DFT results

Calculations on the (112̄0) facet of CSi₃ [R3m] (6.8 Å thick layer) with DFT-PBE yield an electron work function of 4.75 eV.